Computed values

| Formula | Case | Functional | Result |
|---|---|---|---|
| gaseous Zn(nBu)⁺ | singlet, cation of: butylzinc | ωB97X-D3(BJ) | Zn-C distance (center to ligand) 1.970 Å |
| gaseous Zn(tBu)2⁺ | doublet, cation of: bis(tert-butyl)zinc | ωB97X-D3(BJ) | Zn-C distance (center to ligand) 2.089 Å; C-Zn-C angle 180 degrees |
| gaseous ZnEt2(PMe3) | name: diethyl(trimethylphosphine)zinc | ωB97X-D3(BJ) | Zn-C distance (center to ligand) 1.993 Å; Zn-P distance 2.597 Å; C-Zn-C angle 153 degrees; smallest C-Zn-P angle 99 degrees; largest C-Zn-P angle 108 degrees |
| gaseous ZnMe(NSi2H6)⁻ | doublet, anion of: (disilylamido)(methyl)zinc | ωB97X-D3(BJ) | Zn-C distance 2.035 Å; Zn-N distance 2.011 Å; C-Zn-N angle 116 degrees |
| gaseous Zn(iPr)2 | name: diisopropylzinc | ωB97X-D3(BJ) | Zn-C distance (center to ligand) 1.965 Å; C-Zn-C angle 180 degrees |
| gaseous Zn(CH2tBu)Cl⁺ | doublet, cation of: chloro(neopentyl)zinc | ωB97X-D3(BJ) | Zn-C distance (center to ligand) 2.119 Å; Zn-Cl distance 2.065 Å; C-Zn-Cl angle 171 degrees |
| gaseous Zn(nPr) | name: propylzinc | ωB97X-D3(BJ) | Zn-C distance (center to ligand) 2.050 Å |
| gaseous ZnMe(SiCl3)⁺ | doublet, cation of: methyl(trichlorosilyl)zinc | ωB97X-D3(BJ) | Zn-C distance 1.988 Å; Zn-Si distance 2.538 Å; C-Zn-Si angle 180 degrees |
| gaseous [ZnMe2]2 | - | PBE0-D3(BJ) | Zn-C distance (centre to ligand) 1.928 Å; intrinsic atomic orbital charge on the central Zn 1.17 e; Bader charge on the central Zn 0.81 e; distance between the two central atoms 3.107 Å |
| gaseous ZnMe(NSi2H6)⁺ | doublet, cation of: (disilylamido)(methyl)zinc | ωB97X-D3(BJ) | Zn-C distance 1.913 Å; Zn-N distance 1.939 Å; C-Zn-N angle 180 degrees |
| gaseous ZnMe(OMe) | - | PBE0-D3(BJ) | Zn-C distance (centre to ligand) 1.904 Å; Zn-O distance (centre to ligand) 1.765 Å; intrinsic atomic orbital charge on the central Zn 1.28 e; Bader charge on the central Zn 0.99 e |
| gaseous ZnEt(SH) | name: ethyl(sulfanyl)zinc | ωB97X-D3(BJ) | Zn-C distance (center to ligand) 1.944 Å; Zn-S distance 2.173 Å; C-Zn-S angle 179 degrees |
| gaseous ZnMe(SiH3) | name: methyl(silyl)zinc | ωB97X-D3(BJ) | Zn-C distance 1.951 Å; Zn-Si distance 2.364 Å; C-Zn-Si angle 180 degrees |
| transition structure for formation of B(CH2CH3)(CH3)2 and Zn(C2H5)(CH3) via gas-phase ligand exchange of B(CH3)3 with Zn(C2H5)2 | reaction step 2 of 2 on the singlet potential energy surface | ωB97X-D3(BJ) | Zn-C distance (bond that the reaction forms) 2.03 Å; Zn-C Mayer bond order (bond that the reaction forms) 0.79 |
| bimolecular gas-phase exchange ZnCl2 + Al(CH3)3 → Zn(CH3)Cl + Al(CH3)2Cl | - | ωB97X-D3(BJ) | Zn-C distance (new bond in the first product) 1.93 Å; Zn-C Mayer bond order (new bond in the first product) 1.08; Hirshfeld charge on the Zn in the first product 0.51 e; Al-Cl distance (new bond in the second product) 2.11 Å; Al-Cl Mayer bond order (new bond in the second product) 1.14; Hirshfeld charge on the Al in the second product 0.58 e |
| bimolecular gas-phase exchange Pt(CH2CHCH2)2 + Zn(C2H5)2 → Pt(CH2CHCH2)(C2H5) + Zn(CH2CHCH2)(C2H5) | - | ωB97X-D3(BJ) | Zn-C distance (new bond in the second product) 1.96 Å; Zn-C Mayer bond order (new bond in the second product) 1.02; Hirshfeld charge on the Zn in the second product 0.49 e |